Computed values

Task: estimate the rev-vdW-DF2 result for rutile VO<sub>2</sub> (P4<sub>2</sub>/mnm) ((001) plane strained biaxially by -2.4%).
Answer: magnetic moment 0.33 Bohr magnetons per atom

Task: estimate the PBE0@PBE result for molybdomenite (PbSeO<sub>3</sub>) (under uniaxial strain of -0.5% in the [100] direction).
Answer: computed band gap 4.66 eV
In the lab, unstrained PbSeO3 (P21/m) shows a band gap of 3.17 eV.

Task: estimate the optB86b-vdW result for Ca<sub>2</sub>ZrGeO<sub>6</sub> (Amm2).
Answer: hole effective mass m<sub>h</sub>* harmonically averaged over directions 1.678 m_0

Task: estimate the GGA-PBEsol result for Ta<sub>3</sub>VO<sub>10</sub> (Pm) ((100) plane strained biaxially by -0.75%).
Answer: strain perpendicular to the (100) plane 0.530 %

Task: estimate the GGA-PBEsol result for CuAl<sub>3</sub> (R-3m) ((11-20) plane strained biaxially by +1%).
Answer: density of electronic states g(E) within roughly 0.2 eV on either side of the Fermi level 0.356 states/eV per atom, strain energy per atom 1.328 meV per atom and mean in-plane stress σ<sub>∥</sub> (positive = tensile) 1.566 GPa

Task: estimate the GGA-PBE result for HoNiSn4 (Cmmm).
Answer: formation energy -0.34 eV/atom

Q: What does GGA-PBE give for TaVS5 (Pm) (at 9 GPa)?
A: The volume is 18.0 Å³ per atom.

Task: estimate the GGA-PBEsol result for L10 FePd (ferromagnetic (001) planes stacked antiferromagnetically).
Answer: volume 13.2 Å³ per atom

Task: estimate the r2SCAN meta-GGA result for ordered Ge<sub>2.5</sub>Si<sub>0.5</sub>N<sub>4</sub> (I-4) (shear strain of +4.5% between the [100] and [001] directions).
Answer: static dielectric constant 10.7

Q: What does B3LYP give for Sn<sub>3</sub>S<sub>4</sub>Se<sub>2</sub> (P-3m1) ((0001) plane strained biaxially by +0.75%)?
A: The computed E<sub>g</sub>^dir is 2.236 eV.

Task: estimate the GGA-PBE result for beta-Ge3N4 (P63/m) (+2% biaxial strain in the (0001) plane, other dimensions held) (remark: doubtful).
Answer: hole effective mass m<sub>h</sub>* harmonically averaged over directions 3.841 m_0 and strain energy per atom 12.30 meV per atom

Q: What does PBE+D3(BJ) give for SnCSi<sub>2</sub>Te<sub>8</sub> (P3m1)?
A: The lattice constant a is 7.150 Å, the lattice constant c is 14.57 Å, the crystal density is 3.109 g/cm^3 and the ⟨d<sub>NN</sub>⟩ is 2.435 Å.